When holes in Al2Cs2O10Si3 [Fdd2] is calculated with HSE06+SOC, the Seebeck coefficient at 900 K (doping 1e+18 per cm³) is 788 μV/K, the Seebeck coefficient at 900 K (doping 1e+19 per cm³) is 590 μV/K, the Seebeck coefficient at 900 K (doping 1e+20 per cm³) is 391 μV/K and the Seebeck coefficient at 900 K (doping 1e+21 per cm³) is 194 μV/K.